Computed values

r²SCAN run on Ca3MgSO3 (Amm2) finished: harmonic average of the effective mass of holes over crystal directions = 0.754 m_0